Simulation summary

Crystal & Space group & Method & Result \\
\hline
CsMnCmSe₃ & Cmcm, no. 63 & r2SCAN+rVV10 & net magnetic moment 0.00 μB per formula unit \\
CmIr₂ & Fd-3m, no. 227 & r2SCAN & net magnetic moment 6.99 μB per formula unit; magnetisation μ_0M 1.49 T; spin polarisation P(E_F) 18 % \\
TlBa₂Cu₂CmO₇ & Pmm2, no. 25 & r2SCAN & net magnetic moment 0.00 μB per formula unit \\
BaCm(PO₄)₂ & C2/c, no. 15 & r2SCAN & net magnetic moment 6 μB per formula unit; magnetisation μ_0M 0.44 T; spin polarisation P(E_F) 100 % \\
CmTc₂O₈ & Fm-3m, no. 225 & r2SCAN & net magnetic moment 6.35 μB per formula unit; magnetisation μ_0M 0.34 T; spin polarisation P(E_F) -59 % \\
Cm2SeCl4 & C2/c & r2SCAN+rVV10 & net magnetic moment 0.00 μB per formula unit \\
BaCoCm₂S₅ & I4/mcm, no. 140 & r2SCAN & net magnetic moment 0.00 μB per formula unit \\
RbCmPo₂ & R-3m, no. 166 & r2SCAN+rVV10 & net magnetic moment 0.00 μB per formula unit \\
Rb₂CmNb₂O₇ & Cmcm, no. 63 & r2SCAN & net magnetic moment 0.00 μB per formula unit \\
LaCmS₃ & Pnma, no. 62 & r2SCAN & net magnetic moment 0.00 μB per formula unit \\